crystal & space group & case & method & remark & E_surf [J m-2] \\
\hline
InGaAl₂O₆ & C2/c & (001) facet, 5.2 Å thick film & r²SCAN & - & 1.22 \\
Pd2Au & C2/c & (001) surface, 9.2 Å film & PBEsol & - & 1.37 \\
LaRu₂Ge₂ & I4/mmm & (100) facet, 4.3 Å thick film & WC & doubtful: it includes the strain energy of another functional's geometry & 1.81 \\
Sr₄SbBr₅ & C2/m & (010) facet, 9.2 Å thick film & PBEsol & - & 0.40 \\
ZrCu₂Ga & Fm-3m & (110) facet, 4.3 Å thick film & SevenNet-0 (machine-learned potential) & - & 1.39 \\
AgBiSF2 & Cmcm & (100) surface, 7.6 Å film & HSE03 & doubtful: it includes the strain energy of another functional's geometry & 0.17 \\
NaSrBi & P-62m & (10-10) facet, 21.6 Å thick film & sX-LDA & doubtful: it includes the strain energy of another functional's geometry & 0.64 \\
In₂HfO₅ & Cmcm & (001) facet, 16.1 Å thick film & MACE-MPA-0+D3(BJ) (machine-learned potential) & - & 1.26 \\
Ba₄SbTe₂Br & I4/mmm & (100) facet, 10.3 Å thick film & HISS & doubtful: it includes the strain energy of another functional's geometry & 0.28 \\
Ag3Ga2 & R-3 & (10-11) surface, 12.0 Å film & PET-MAD-S 1.6 (machine-learned potential) & doubtful: the cells may differ in a second way, such as a distortion that only some of them made, so their differences needn't come from the stated change & 0.49 \\
HfZr3N4 & P4/mmm & (110) surface, 11.4 Å film & PBEsol & - & 1.60 \\
Ca₅Mg₄Y & P4/mmm & (110) facet, 8.2 Å thick film & PET-OMat-S (machine-learned potential) & - & 0.50 \\
InGaS₂ & C2/c & (100) facet, 11.7 Å thick film & r²SCAN+SOC & - & 0.09 \\
Zr6MoAg & C2/m & (100) surface, 4.7 Å film & r²SCAN & - & 1.54 \\
Ta₅Pd & P4/mmm & (110) facet, 7.0 Å thick film & HISS & doubtful: it includes the strain energy of another functional's geometry & 2.79 \\
SnGeO₄ & Pmmm & (001) facet, 9.8 Å thick film & LDA & doubtful: it includes the strain energy of another functional's geometry & 1.30 \\